{"compound": "amorphous HfO2 with 6.7 OH per nm²", "system": "surface Hf atom (bonded to 6 O, and to N of the adsorbate; 3.1 Å below the adsorbate-free surface's top heavy atom) beside the adsorbed product of the step O-H* + O-Hf(NMe2)3* → (O)2Hf(NMe2)2* + HNMe2 (earlier: Hf(NMe2)4 binds at O-H and loses NMe2 as HNMe2), coverage 0.84 per nm²", "method": "HSE06 ΔSCF on r²SCAN+rVV10 geometries", "remark": "its lab check passed, but had no case like this; one small patch, and a learned potential made the glass; the product may have lower forms; less sure for a transition metal in a compound", "core-level Hf 4f7/2 binding-energy shift (relative to the substrate's own line) [eV]": 0.15}